Br$_6$NaSrY (P$\bar{3}$1c) was studied in r2SCAN+rVV10, where its electron mass (in the ab plane) equals 1.7 m_e and its electron mass (along c) equals 6.9 m_e.
NaO$_7$P$_2$Sc (P2$_1$/c) was studied in r²SCAN, where its electron mass (at 11° from the normal to the ab plane) equals 13 m_e, its electron mass (along b) equals 18 m_e and its electron mass (at 11° from a) equals 27 m_e.
C$_5$H$_7$Cl$_2$N$_5$O (Pnma) was studied in r2SCAN+rVV10, where its electron mass (along a) equals 1.4 m_e, its electron mass (along b) equals 6.4 m_e and its electron mass (along c) equals 16 m_e.
CeGaTe$_2$ (P2$_1$/m) was studied in r2SCAN+rVV10, where its electron mass (along b) equals 1.1 m_e, its electron mass (at 8° from the normal to the ab plane) equals 4.7 m_e and its electron mass (at 8° from a) equals 16 m_e.
Na3PdCr2Se6 (C2/m) was studied in r²SCAN, where its electron mass (at 2° from a) equals 0.88 m_e, its electron mass (along b) equals 0.98 m_e and its electron mass (at 2° from the normal to the ab plane) equals 1.6 m_e.
Within r²SCAN, LaCmO$_2$Cl$_2$ (P4mm) is found to have an electron mass (in the ab plane) of 0.94 m_e and an electron mass (along c) of 1.7 m_e.
Te2Br (Cm) was studied in r2SCAN+rVV10, where its electron mass (along b) equals 0.44 m_e, its electron mass (at 14° from the normal to the ab plane) equals 0.93 m_e and its electron mass (at 14° from a) equals 8.7 m_e.
Within r²SCAN, Li2CeBiS4 (P2/m) is found to have an electron mass (along b) of 0.28 m_e, an electron mass (at 2° from c) of 0.86 m_e and an electron mass (at 2° from the normal to the bc plane) of 11 m_e.
AgGa2Br8 (C2/m) was studied in r2SCAN+rVV10, where its electron mass (along b) equals 24 m_e and its electron mass (at 8° from a) equals 40 m_e.
Within r²SCAN, BrK$_2$N$_3$ (P4/mbm) is found to have an electron mass (in the ab plane) of 0.58 m_e and an electron mass (along c) of 2.3 m_e.
(H3O)Fe(AsF6)2F (Pnma) was studied in r2SCAN+U+rVV10, where its electron mass (along c) equals 0.82 m_e, its electron mass (along a) equals 0.83 m_e and its electron mass (along b) equals 0.87 m_e.
Pt$_2$SiSnTi$_2$ (Pm) was studied in r²SCAN, where its electron mass (at 6° from [101]) equals 0.70 m_e, its electron mass (along b) equals 0.81 m_e and its electron mass (at 6° from [10−1]) equals 0.85 m_e.
Ba$_3$NaO$_6$Ru (R$\bar{3}$c) was studied in r²SCAN, where its electron mass (in the ab plane) equals 12 m_e and its electron mass (along c) equals 16 m_e.
Within r²SCAN, H$_6$NiSr$_2$ (Cmce) is found to have an electron mass (along c) of 0.37 m_e, an electron mass (along b) of 0.42 m_e and an electron mass (along a) of 1.4 m_e.
C$_7$H$_{14}$ClNO$_6$ (P$\bar{1}$) was studied in r2SCAN+rVV10, where its electron mass (at 28° from the normal to the bc plane) equals 15 m_e and its electron mass (at 11° from [101]) equals 29 m_e.
Cl$_6$GaNa$_2$Ti (P1) was studied in r2SCAN+U+rVV10, where its electron mass (at 14° from c) equals 3.6 m_e, its electron mass (at 16° from the normal to the ac plane) equals 8.4 m_e and its electron mass (at 22° from the normal to the bc plane) equals 12 m_e.